crystal  space group  method  result
trigonal Ba$_{3}$Cu$_{4}$P$_{4}$  P-3m1  r2SCAN meta-GGA  nearest-neighbour bond length d(Cu–P) 2.28 Å; nearest-neighbour bond length d(Ba–P) 3.17 Å
trigonal Au$_{3}$FrS$_{2}$  P-3m1  r2SCAN+rVV10  nearest-neighbour bond length d(Au–S) 2.33 Å; nearest-neighbour bond length d(Fr–S) 3.79 Å